Simulation summary

crystal	case	method	remark	log10 of the uptake rate on Ru(0001) over that on SiO2 (150 °C)
clean (0001) surface of ruthenium in comparison with amorphous SiO2 bearing 4.1 OH per square nanometer	initial uptake of bis(2,4-dimethylpentadienyl)ruthenium after the inhibitor acetic acid (100 Pa; a full layer wherever it stays), precursor at 10 Pa	transition-state theory on rev-vdW-DF2//r2SCAN+rVV10 (no better than guessing on published processes)	this method missed its lab check on sticking probabilities; first steps on ideal surfaces, not a film's selectivity; one patch of a glass that a learned potential made; the slab has a lower form; this approach missed its lab check on selectivity; uptake on Ru(0001) is rough; uptake on SiO2 is rough	-38.1